| Formula | Case | Method | Remark | Result |
|---|---|---|---|---|
| 4H-SiC | defect pair of Sc on the Si site and a native C interstitial (Sc_{Si}–C_{i}), at the k site of Si, total magnetic moment 0 μ_B for q = +3 and 1 μ_B for q = +2 | r2SCAN meta-GGA | the same atoms are lower as another defect; one charge is never the lowest (negative U); an unsure charge correction; one charge would lose its carrier to a band; such barriers missed their lab check, and real ones can be far lower | classical hole trapping barrier from configuration-coordinate potential energy curves, defect charge +2 before capture 0.16 eV; ΔE_b for h⁺ capture (Marcus), initial charge state +2 0.16 eV |
| amorphous AlN | reaction Al-N + H2S → Al-SH + H-N of one molecule with one Al-N bond, at one 1.97 Å bond picked as typical, with the attacked Al bonded to 4 N, and the leaving N to 4 Al at angles of 89°, 107° and 112° to the bond | r2SCAN on r2SCAN+rVV10 geometries | the same calculation in r2SCAN+rVV10 missed its lab check on reaction energies; a learned potential made the glass; other bonds change too; the search is unsure in glasses with a metal; the molecule falls apart with no barrier | overall reaction energy from the free gas molecule and guest-free glass to the product (negative if downhill) 4.85 eV |
| bare (10-10) facet of hexagonal wurtzite ZnO | surface Zn atom (bonded to 4 O, and to Ti of the adsorbate; 1.4 Å below the adsorbate-free surface's top heavy atom) beside the adsorbed product of the step Ti(OiPr)4 → Ti(OiPr)3* + OiPr*, adsorbed at a surface density of 0.75 × 10¹⁴ per cm² | HSE06 ΔSCF on r2SCAN+rVV10 geometries | its lab check passed, but had no case like this; the product may have lower forms | E_B(Zn 2p3/2) − E_B(substrate Zn 2p3/2) 0.73 eV |
| slab of Si0.5Ge0.5(100)-(2×1) with one Cl at each end of every surface dimer | recoil ejection of GeCl from the surface, kick 50° from the outward normal at a random open azimuth to the group GeCl as a whole, which has 2 Ge-Ge and 1 Ge-Si bonds to the surface and whose Ge lies 2.05 Å below the highest atom, 1.22 nm² cell at 0 K | PBEsol on r2SCAN geometries | not checked against measurements | energy required to fully detach neutral GeCl without re-optimisation of either fragment 5.00 eV |
| amorphous In-Ga-Zn oxide (In:Ga:Zn = 3:2:1) | In atom (bonded to 6 O; 2.60 Å from the defect) at interstitial H (charge -1; as a hydroxyl; nearest metals In at 2.6 Å, In at 2.6 Å, Ga at 2.7 Å, In at 2.7 Å and Ga at 3.0 Å) | HSE06 on r2SCAN geometries | such values missed their lab check, which had only other elements; a learned potential made the glass; it may ionize in a larger cell; metals trap two of the electrons, and in HSE06 such forms are almost never as stable as charge +1 | ¹¹⁵In NMR quadrupolar coupling parameter C_Q 209 MHz |
| the reaction SiCl4* → SiCl3* + Cl* on Si-terminated PtSi(011) (axes b < a < c) precovered with 10.1 Pt per nm² | 1.58 nm² cell | harmonic transition-state theory on rev-vdW-DF2 | this method missed its lab check on clean surfaces' barriers | log10 of the rate constant of the forward reaction in s⁻¹ at 200 °C 9.8; log10 of the rate constant of the forward reaction in s⁻¹ at 300 °C 10.2; log10 of the rate constant of the forward reaction in s⁻¹ at 400 °C 10.5; log10 of the reaction probability per incident gas molecule at 300 °C -0.7 |
| 2H-phase MoTe2 (P63/mmc) with 3.12% V-for-Mo substitution (dopant concentration 4.1×10²⁰ cm⁻³) | bulk layered crystal, neutral dopants (q = 0) in a periodic array, cell vectors fixed at the undoped r2SCAN+rVV10 lattice, site symmetry -6m2 | r2SCAN+rVV10 | not checked against measurements | mean nearest-neighbour distance of vanadium 2.680 angstrom; displacement of the V atom from its ideal lattice site 0.00 angstrom; mean undoped-host bond length at the substitution site 2.722 angstrom |
| Pca2₁ HfO2 with 6.25% Sc on cation sites, compensated by vacancies on 1.56% of O sites | in-plane lattice fixed to the polar phase's (001) plane at +1% biaxial strain, most stable orientation of this phase, one Hf30Sc2O63 special quasirandom structure | HSE06 on r2SCAN+rVV10 geometries | not checked against measurements | highest occupied state relative to that of the polar Pca2_1 film (anion alignment) -0.01 eV; conduction-band offset relative to the polar Pca21 film (anion-aligned) 0.02 eV |